r2SCAN+rVV10 gives an isolated W adatom on Mo(110) with 25% Ga in the top layer (remark: the added element's arrangement is assumed) a closest Mo separation at the diffusion saddle point (lowest-barrier hop) of 2.25 angstrom, an elevation above the unadsorbed surface's outermost atom at the activated state of the easiest hop of 1.54 angstrom, a net Bader charge at the saddle point of the lowest-energy hopping path of -0.13 e and an absolute value of the Hirshfeld-projected spin moment on the adatom, easiest-hop TS of 0.27 μ_B.